monoclinic calcium lanthanum cadmium silicide CaLa3Cd4Si4 in C2/m
functional: MACE-MPA-0 (machine-learned potential)
E_f: -0.44 eV/atom

K6OTe2 in Fm-3m
functional: SevenNet-l3i5 (machine-learned potential)
E_f: -1.07 eV/atom

monoclinic Au2Br3IRb6 in C2
functional: r2SCAN+D4
remark: doubtful: it includes the strain energy of another functional's geometry
E_f: -1.43 eV/atom

HfCuAl5 in P4/mmm
functional: HSE
remark: doubtful: it includes the strain energy of another functional's geometry
E_f: -0.24 eV/atom

Sc2SbS in P-6m2
functional: rSCAN
E_f: -1.51 eV/atom

tetragonal MnCo2Pt intermetallic in P4/mmm
functional: GGA-PBEsol
E_f: -0.06 eV/atom

orthorhombic HfTaGa intermetallic in Ima2
functional: GGA-PBEsol
E_f: -0.37 eV/atom

ZnAsTe in Pmn21
functional: r²SCAN
E_f: -0.06 eV/atom

tetragonal HgHf2Ti intermetallic in P4/mmm
functional: RPA@r2SCAN
E_f: -0.07 eV/atom

orthorhombic Y2RuFeZn intermetallic in Imm2
functional: PET-OMat-S (machine-learned potential)
E_f: -0.24 eV/atom

orthorhombic lanthanum silicide La2Si in Cmcm
functional: SevenNet-l3i5 (machine-learned potential)
remark: doubtful: it relaxed to a cell whose proportions differ from the given one's by over 8%
E_f: -0.51 eV/atom

trigonal As2C2Ti3W in P3m1
functional: HSE
remark: doubtful: it includes the strain energy of another functional's geometry
E_f: -0.84 eV/atom